Calculated properties

Calculations on MoF6 adsorbed on Si-terminated Mo3Si(110) precovered with 5.9 CH3 per nm² (1.35 nm² cell) with rev-vdW-DF2 (remark: the layer rearranges into a higher form than its reference, and a lower one may exist) yield a shortest F–Si bond length between adsorbate and surface of 1.78 Å, a shortest F–Mo bond length between adsorbate and surface of 2.15 Å and a largest Mo-F bond length inside the adsorbate of 2.14 Å.